isolated neutral S–Mo atom pair, lowest-lying state found, unrestricted orbitals | scalar-relativistic r2SCAN | expectation value of the total spin-squared operator S² at r = 1.1 Å: 0.00 | expectation value of the total spin-squared operator S² at r = 1.2 Å: 2.01 | expectation value of the total spin-squared operator S² at r = 1.3 Å: 2.01 | expectation value of the total spin-squared operator S² at r = 1.4 Å: 1.00 | expectation value of the total spin-squared operator S² at r = 1.5 Å: 1.00 | expectation value of the total spin-squared operator S² at r = 1.6 Å: 1.01
an isolated pair of neutral Mo and Cs atoms, lowest electronic state found, spin-unrestricted | scalar-relativistic r2SCAN | expectation value of the total spin-squared operator S² at r = 1.4 Å: 3.76 | expectation value of the total spin-squared operator S² at r = 1.5 Å: 3.76 | expectation value of the total spin-squared operator S² at r = 1.6 Å: 3.76 | expectation value of the total spin-squared operator S² at r = 1.8 Å: 3.77 | expectation value of the total spin-squared operator S² at r = 2 Å: 3.78 | expectation value of the total spin-squared operator S² at r = 2.2 Å: 8.81
isolated neutral Cu–Kr atom pair, lowest-lying state found, unrestricted orbitals | scalar-relativistic r2SCAN | expectation value of the total spin-squared operator S² at r = 0.6 Å: 0.76 | expectation value of the total spin-squared operator S² at r = 0.7 Å: 0.77 | expectation value of the total spin-squared operator S² at r = 0.8 Å: 0.75 | expectation value of the total spin-squared operator S² at r = 0.9 Å: 0.75 | expectation value of the total spin-squared operator S² at r = 1 Å: 0.75 | expectation value of the total spin-squared operator S² at r = 1.1 Å: 0.75
isolated neutral Cr–W atom pair, lowest-lying state found, unrestricted orbitals | scalar-relativistic r2SCAN | expectation value of the total spin-squared operator S² at r = 1.3 Å: 0.11 | expectation value of the total spin-squared operator S² at r = 1.4 Å: 0.07 | expectation value of the total spin-squared operator S² at r = 1.5 Å: 0.00 | expectation value of the total spin-squared operator S² at r = 1.6 Å: 0.02 | expectation value of the total spin-squared operator S² at r = 1.8 Å: 1.77 | expectation value of the total spin-squared operator S² at r = 2 Å: 2.97
isolated neutral Br–Tl atom pair, lowest-lying state found, unrestricted orbitals | scalar-relativistic r2SCAN | expectation value of the total spin-squared operator S² at r = 0.8 Å: 0.00 | expectation value of the total spin-squared operator S² at r = 0.9 Å: 0.00 | expectation value of the total spin-squared operator S² at r = 1 Å: 0.00 | expectation value of the total spin-squared operator S² at r = 1.1 Å: 0.00 | expectation value of the total spin-squared operator S² at r = 1.2 Å: 0.00 | expectation value of the total spin-squared operator S² at r = 1.3 Å: 0.00
system of two uncharged K atoms in free space, lowest-lying state found, unrestricted orbitals | scalar-relativistic r2SCAN | expectation value of the total spin-squared operator S² at r = 0.2 Å: 2.40 | expectation value of the total spin-squared operator S² at r = 0.25 Å: 2.00 | expectation value of the total spin-squared operator S² at r = 0.3 Å: 2.00 | expectation value of the total spin-squared operator S² at r = 0.35 Å: 0.00 | expectation value of the total spin-squared operator S² at r = 0.4 Å: 0.00 | expectation value of the total spin-squared operator S² at r = 0.45 Å: 0.00
an isolated pair of neutral Ca and Cs atoms, lowest electronic state found, spin-unrestricted | scalar-relativistic r2SCAN | expectation value of the total spin-squared operator S² at r = 1.2 Å: 3.80 | expectation value of the total spin-squared operator S² at r = 1.3 Å: 3.76 | expectation value of the total spin-squared operator S² at r = 1.4 Å: 3.76 | expectation value of the total spin-squared operator S² at r = 1.5 Å: 0.76 | expectation value of the total spin-squared operator S² at r = 1.6 Å: 0.76 | expectation value of the total spin-squared operator S² at r = 1.8 Å: 0.81
isolated neutral C–P atom pair, lowest-lying state found, unrestricted orbitals | scalar-relativistic r2SCAN | expectation value of the total spin-squared operator S² at r = 1.3 Å: 0.77 | expectation value of the total spin-squared operator S² at r = 1.4 Å: 0.78
isolated neutral Ta–W atom pair, lowest-lying state found, unrestricted orbitals | scalar-relativistic r2SCAN | expectation value of the total spin-squared operator S² at r = 1.6 Å: 0.75 | expectation value of the total spin-squared operator S² at r = 1.8 Å: 0.86 | expectation value of the total spin-squared operator S² at r = 2 Å: 1.44
isolated neutral Cl–Rh atom pair, lowest-lying state found, unrestricted orbitals | scalar-relativistic r2SCAN | expectation value of the total spin-squared operator S² at r = 0.6 Å: 0.00 | expectation value of the total spin-squared operator S² at r = 0.7 Å: 0.00 | expectation value of the total spin-squared operator S² at r = 0.8 Å: 0.00 | expectation value of the total spin-squared operator S² at r = 0.9 Å: 0.00 | expectation value of the total spin-squared operator S² at r = 1 Å: 2.01 | expectation value of the total spin-squared operator S² at r = 1.1 Å: 2.01
isolated neutral Mo–Pb atom pair, lowest-lying state found, unrestricted orbitals | scalar-relativistic r2SCAN | expectation value of the total spin-squared operator S² at r = 0.9 Å: 0.00 | expectation value of the total spin-squared operator S² at r = 1 Å: 0.00 | expectation value of the total spin-squared operator S² at r = 1.1 Å: 0.00 | expectation value of the total spin-squared operator S² at r = 1.2 Å: 0.00 | expectation value of the total spin-squared operator S² at r = 1.3 Å: 0.00 | expectation value of the total spin-squared operator S² at r = 1.4 Å: 2.03
isolated neutral Sb–Te atom pair, lowest-lying state found, unrestricted orbitals | scalar-relativistic r2SCAN | expectation value of the total spin-squared operator S² at r = 1.4 Å: 0.76 | expectation value of the total spin-squared operator S² at r = 1.5 Å: 0.76 | expectation value of the total spin-squared operator S² at r = 1.6 Å: 0.76 | expectation value of the total spin-squared operator S² at r = 1.8 Å: 0.76 | expectation value of the total spin-squared operator S² at r = 2 Å: 0.76 | expectation value of the total spin-squared operator S² at r = 2.2 Å: 0.76
isolated neutral Br–Tc atom pair, lowest-lying state found, unrestricted orbitals | scalar-relativistic r2SCAN | expectation value of the total spin-squared operator S² at r = 2.2 Å: 6.02
isolated neutral In–Sb atom pair, lowest-lying state found, unrestricted orbitals | scalar-relativistic r2SCAN | expectation value of the total spin-squared operator S² at r = 0.8 Å: 2.01 | expectation value of the total spin-squared operator S² at r = 0.9 Å: 0.59 | expectation value of the total spin-squared operator S² at r = 1 Å: 0.00 | expectation value of the total spin-squared operator S² at r = 1.1 Å: 0.00 | expectation value of the total spin-squared operator S² at r = 1.2 Å: 0.00 | expectation value of the total spin-squared operator S² at r = 1.3 Å: 0.00
isolated neutral Ru–Ir atom pair, lowest-lying state found, unrestricted orbitals | scalar-relativistic r2SCAN | expectation value of the total spin-squared operator S² at r = 0.4 Å: 3.82 | expectation value of the total spin-squared operator S² at r = 0.45 Å: 3.76 | expectation value of the total spin-squared operator S² at r = 0.5 Å: 3.76 | expectation value of the total spin-squared operator S² at r = 0.6 Å: 8.75 | expectation value of the total spin-squared operator S² at r = 0.7 Å: 8.75 | expectation value of the total spin-squared operator S² at r = 0.8 Å: 8.76
isolated neutral Ar–Pd atom pair, lowest-lying state found, unrestricted orbitals | scalar-relativistic r2SCAN | expectation value of the total spin-squared operator S² at r = 1.2 Å: 0.00 | expectation value of the total spin-squared operator S² at r = 1.3 Å: 0.00 | expectation value of the total spin-squared operator S² at r = 1.4 Å: 0.00 | expectation value of the total spin-squared operator S² at r = 1.5 Å: 0.00 | expectation value of the total spin-squared operator S² at r = 1.6 Å: 0.00 | expectation value of the total spin-squared operator S² at r = 1.8 Å: 0.00
isolated neutral Co–Xe atom pair, lowest-lying state found, unrestricted orbitals | scalar-relativistic r2SCAN | expectation value of the total spin-squared operator S² at r = 1.3 Å: 0.75 | expectation value of the total spin-squared operator S² at r = 1.4 Å: 0.75 | expectation value of the total spin-squared operator S² at r = 1.5 Å: 0.75 | expectation value of the total spin-squared operator S² at r = 1.6 Å: 0.76 | expectation value of the total spin-squared operator S² at r = 1.8 Å: 0.81 | expectation value of the total spin-squared operator S² at r = 2 Å: 1.19
an isolated pair of neutral Fe and Te atoms, lowest electronic state found, spin-unrestricted | scalar-relativistic r2SCAN | expectation value of the total spin-squared operator S² at r = 0.3 Å: 0.00 | expectation value of the total spin-squared operator S² at r = 0.35 Å: 6.08 | expectation value of the total spin-squared operator S² at r = 0.4 Å: 0.00 | expectation value of the total spin-squared operator S² at r = 0.45 Å: 2.01 | expectation value of the total spin-squared operator S² at r = 0.5 Å: 2.01 | expectation value of the total spin-squared operator S² at r = 0.6 Å: 2.01
isolated neutral Mn–Pd atom pair, lowest-lying state found, unrestricted orbitals | scalar-relativistic r2SCAN | expectation value of the total spin-squared operator S² at r = 0.6 Å: 0.78 | expectation value of the total spin-squared operator S² at r = 0.7 Å: 3.79 | expectation value of the total spin-squared operator S² at r = 0.8 Å: 3.82 | expectation value of the total spin-squared operator S² at r = 0.9 Å: 3.83 | expectation value of the total spin-squared operator S² at r = 1 Å: 1.04 | expectation value of the total spin-squared operator S² at r = 1.1 Å: 0.76
an isolated pair of neutral Rh and Hf atoms, lowest electronic state found, spin-unrestricted | scalar-relativistic r2SCAN | expectation value of the total spin-squared operator S² at r = 1.4 Å: 0.76 | expectation value of the total spin-squared operator S² at r = 1.5 Å: 0.76 | expectation value of the total spin-squared operator S² at r = 1.6 Å: 0.76 | expectation value of the total spin-squared operator S² at r = 1.8 Å: 0.76 | expectation value of the total spin-squared operator S² at r = 2 Å: 0.77
isolated neutral Tl–Pb atom pair, lowest-lying state found, unrestricted orbitals | scalar-relativistic r2SCAN | expectation value of the total spin-squared operator S² at r = 1 Å: 0.75 | expectation value of the total spin-squared operator S² at r = 1.1 Å: 0.75 | expectation value of the total spin-squared operator S² at r = 1.2 Å: 0.76 | expectation value of the total spin-squared operator S² at r = 1.3 Å: 0.75 | expectation value of the total spin-squared operator S² at r = 1.4 Å: 0.75 | expectation value of the total spin-squared operator S² at r = 1.5 Å: 0.75
an isolated pair of neutral Ba and Lu atoms, lowest electronic state found, spin-unrestricted | scalar-relativistic r2SCAN | expectation value of the total spin-squared operator S² at r = 2.6 Å: 3.86 | expectation value of the total spin-squared operator S² at r = 2.8 Å: 3.91
isolated neutral Ne–Sb atom pair, lowest-lying state found, unrestricted orbitals | scalar-relativistic r2SCAN | expectation value of the total spin-squared operator S² at r = 0.5 Å: 0.76 | expectation value of the total spin-squared operator S² at r = 0.6 Å: 0.76 | expectation value of the total spin-squared operator S² at r = 0.7 Å: 0.76 | expectation value of the total spin-squared operator S² at r = 0.8 Å: 0.75 | expectation value of the total spin-squared operator S² at r = 0.9 Å: 0.76 | expectation value of the total spin-squared operator S² at r = 1 Å: 0.76
isolated neutral B–Cu atom pair, lowest-lying state found, unrestricted orbitals | scalar-relativistic r2SCAN | expectation value of the total spin-squared operator S² at r = 0.35 Å: 2.02 | expectation value of the total spin-squared operator S² at r = 0.4 Å: 2.02 | expectation value of the total spin-squared operator S² at r = 0.45 Å: 2.02 | expectation value of the total spin-squared operator S² at r = 0.5 Å: 2.02 | expectation value of the total spin-squared operator S² at r = 0.6 Å: 2.05 | expectation value of the total spin-squared operator S² at r = 0.7 Å: 2.01
isolated neutral Al–Tl atom pair, lowest-lying state found, unrestricted orbitals | scalar-relativistic r2SCAN | expectation value of the total spin-squared operator S² at r = 1.2 Å: 2.02 | expectation value of the total spin-squared operator S² at r = 1.3 Å: 2.02 | expectation value of the total spin-squared operator S² at r = 1.4 Å: 2.02 | expectation value of the total spin-squared operator S² at r = 1.5 Å: 2.03 | expectation value of the total spin-squared operator S² at r = 1.6 Å: 2.03 | expectation value of the total spin-squared operator S² at r = 1.8 Å: 2.04
isolated neutral Cs–Pb atom pair, lowest-lying state found, unrestricted orbitals | scalar-relativistic r2SCAN | expectation value of the total spin-squared operator S² at r = 2.6 Å: 3.76 | expectation value of the total spin-squared operator S² at r = 2.8 Å: 3.76 | expectation value of the total spin-squared operator S² at r = 3 Å: 3.76
an isolated pair of neutral Br atoms, lowest electronic state found, spin-unrestricted | scalar-relativistic r2SCAN | expectation value of the total spin-squared operator S² at r = 2.2 Å: 0.00
an isolated pair of neutral Mn and Ba atoms, lowest electronic state found, spin-unrestricted | scalar-relativistic r2SCAN | expectation value of the total spin-squared operator S² at r = 0.3 Å: 0.75 | expectation value of the total spin-squared operator S² at r = 0.35 Å: 3.76 | expectation value of the total spin-squared operator S² at r = 0.4 Å: 1.76 | expectation value of the total spin-squared operator S² at r = 0.45 Å: 0.75 | expectation value of the total spin-squared operator S² at r = 0.5 Å: 0.76 | expectation value of the total spin-squared operator S² at r = 0.6 Å: 0.76
isolated neutral He–Re atom pair, lowest-lying state found, unrestricted orbitals | scalar-relativistic r2SCAN | expectation value of the total spin-squared operator S² at r = 0.1 Å: 3.76 | expectation value of the total spin-squared operator S² at r = 0.125 Å: 3.76 | expectation value of the total spin-squared operator S² at r = 0.15 Å: 3.76 | expectation value of the total spin-squared operator S² at r = 0.2 Å: 3.75 | expectation value of the total spin-squared operator S² at r = 0.25 Å: 3.75 | expectation value of the total spin-squared operator S² at r = 0.3 Å: 3.76
isolated neutral Tc–Bi atom pair, lowest-lying state found, unrestricted orbitals | scalar-relativistic r2SCAN | expectation value of the total spin-squared operator S² at r = 0.4 Å: 0.00 | expectation value of the total spin-squared operator S² at r = 0.45 Å: 2.01 | expectation value of the total spin-squared operator S² at r = 0.5 Å: 1.00 | expectation value of the total spin-squared operator S² at r = 0.6 Å: 0.00 | expectation value of the total spin-squared operator S² at r = 0.7 Å: 0.00 | expectation value of the total spin-squared operator S² at r = 0.8 Å: 0.00
an isolated pair of neutral O and Na atoms, lowest electronic state found, spin-unrestricted | scalar-relativistic r2SCAN | expectation value of the total spin-squared operator S² at r = 0.07 Å: 0.75 | expectation value of the total spin-squared operator S² at r = 0.1 Å: 0.75 | expectation value of the total spin-squared operator S² at r = 0.125 Å: 0.75 | expectation value of the total spin-squared operator S² at r = 0.15 Å: 0.75 | expectation value of the total spin-squared operator S² at r = 0.2 Å: 0.77 | expectation value of the total spin-squared operator S² at r = 0.25 Å: 0.77
isolated neutral P–Rh atom pair, lowest-lying state found, unrestricted orbitals | scalar-relativistic r2SCAN | expectation value of the total spin-squared operator S² at r = 1.1 Å: 2.01 | expectation value of the total spin-squared operator S² at r = 1.2 Å: 2.01 | expectation value of the total spin-squared operator S² at r = 1.3 Å: 2.01 | expectation value of the total spin-squared operator S² at r = 1.4 Å: 0.00 | expectation value of the total spin-squared operator S² at r = 1.5 Å: 0.00 | expectation value of the total spin-squared operator S² at r = 1.6 Å: 0.00